Calculated properties

When the (10-10) surface of Ta2NbN3 [P-62m] (4.5 Å film) is calculated with GGA-PBE, the work function is 4.65 eV.
When a (11-20)-oriented surface of w-BN (7.7-Å-thick slab) is calculated with r²SCAN, the calculated band gap is 4.54 eV. As measured, bulk BN (hexagonal, P63/mmc) has a band gap of 6.0 eV.
We ran GGA-PBE on the V(H)⁰ defect in Mn₂NH [R-3m, #166] (cell size N_atoms = 28) and found that its mean radial displacement of the defect's first coordination shell (positive outward) is 0.006 angstrom and its maximum atomic displacement in the host lattice is 0.012 angstrom.
When Al₂In₄B₂Sb₇As [Amm2, #38] is calculated with MACE-MPA-0 (machine-learned potential), the GH is 19.13 GPa, the Hill Young's modulus EH is 51.07 GPa, the highest zone-center phonon frequency of the computed cell is 420.3 cm^-1, the In₂AlBSb₄–In₂AlBAs₄ mixing energy (Pmm2 endmembers as reference) is -4.455 meV/atom, the polycrystalline Poisson's ratio ν (Hill average) is 0.335 and the empirically predicted hardness HV is 2.889 GPa.
We ran GGA-PBEsol on the V(Sn)⁰ defect in rutile SnO₂ (biaxially strained by +3% in the (001) plane, supercell of 24 atoms, oxygen-rich) (remark: doubtful: it includes the strain energy of another functional's geometry) and found that its defect formation enthalpy ΔHf is 6.87 eV.
When a (10-10)-oriented surface of PdCo [P-3m1, #164] (6.8-Å-thick slab) is calculated with LDA, the work function is 5.37 eV.
We ran GGA-PBE on a (010)-oriented surface of PdPtSi₂ [Pmc2₁, #26] (6.1-Å-thick slab) and found that its work function is 4.92 eV.
We ran GGA-PBEsol on the (11-20) surface of InScZnO4 [R3m] (6.8 Å film) and found that its surface energy γ is 1.10 J m-2.
We ran LDA on MoSeTe [Cm, #8] (remark: doubtful: it includes the strain energy of another functional's geometry) and found that its ΔHf is -0.46 eV atom⁻¹.
We ran EAM (force field) on NiPtCu₄Fe₂ [Amm2, #38] and found that its GH is 48.65 GPa, its Hill Young's modulus EH is 130.7 GPa, its highest zone-center phonon frequency of the computed cell is 278.2 cm^-1, its Fe₆PtNi–Cu₆PtNi mixing energy (P-6m2 endmembers as reference) is 4.610 meV/atom, its polycrystalline Poisson's ratio ν (Hill average) is 0.343 and its vL (polycrystal) is 4.306 km/s.
When an isolated sheet of GaInTe₂ [P6₃mc, #186] (N = 3 layers) is calculated with PBE+D3(BJ), the average nearest-neighbor distance ⟨dNN⟩ is 2.690 angstrom, the separation of the outermost nuclei along the surface normal is 22.44 angstrom and the avg. interlayer spacing is 8.559 angstrom.
When the (010) surface of MgCdZn2O4 [Amm2] (12.0 Å film) is calculated with r²SCAN+rVV10, the calculated band gap is 0.00 eV.
We ran LDA on Bi₂Sr₂O₄BrCl [Amm2, #38] and found that its volume per atom is 19.6 Å³ per atom.
When the Nb(Ta) defect in TaBaO₃ [Pm-3m, #221] (x_Nb = 25%) is calculated with r²SCAN, the D(E) averaged from about 0.4 eV below to about 0.4 eV above EF is 0.245 states/eV per atom.
We ran PET-MAD-S 1.6 (machine-learned potential) on the (11-20) surface of Zr2Rh2BiSb [R3m] (4.5 Å film) and found that its surface energy γ is 1.50 J m-2.
When Al₅GaAs₆ [C2/m, #12] is calculated with GGA-PBE, the D(E) averaged from about 0.4 eV below to about 0.4 eV above EF is 0.276 states/eV per atom.
When a vanadium dopant on a Ti site in TiHfC₂ [P4/mmm, #123] (on 1 of 8 sublattice sites) is calculated with rev-vdW-DF2 (remark: doubtful: it includes the strain energy of another functional's geometry), the energy of substitution is 1.19 eV.
When the V(Si)⁰ defect (site 2 of 3) in SnSi₃C₄ [P3m1, #156] (biaxial ε∥ = -1.5%, (0001) plane in the ordered lattice's basis, cell size 32 atoms, μi at pure-element values) is calculated with PBE+D3(BJ) (remark: doubtful: it includes the strain energy of another functional's geometry), the defect formation enthalpy ΔHf is 7.21 eV.
We ran GGA-PBEsol on a (110)-oriented surface of ZnBiHf [P4/mmm, #123] (4.6-Å-thick slab) (remark: doubtful: the cells may differ in a second way, such as a distortion that only some of them made, so their differences needn't come from the stated change) and found that its work function is 4.53 eV.
We ran GGA-PBEsol on the V(N)⁰ defect (site 1 of 3) in Ti₇HfN₄ [Amm2, #38] (24-atom cell, chemical potentials of the pure elements) and found that its defect formation enthalpy ΔHf is 4.75 eV.
When ScYN₂ [Pmmn, #59] is calculated with PET-MAD-S 1.6 (machine-learned potential), the compression modulus is 163 GPa.
When TiHfSi₄ [P2/c, #13] is calculated with SevenNet-0 (machine-learned potential), the compression modulus is 137 GPa.
When the (110) surface of Hf3TiC2N2 [P4mm] (4.5 Å film) is calculated with GGA-PBE, the work function is 2.70 eV.
When the (010) surface of Sc3InN4 [C2/m] (8.0 Å film) is calculated with GGA-PBEsol, the valence band maximum below the vacuum level is 3.82 eV.